| crystal | space group | theory | remark | formation energy referenced to the P6/mmm phases of Ta4Nb3 and Ta4Mo3 [meV atom⁻¹] |
|---|---|---|---|---|
| Ta4Nb2Mo | Cmmm | AM05 | doubtful: it includes the strain energy of another functional's geometry | -4.077 |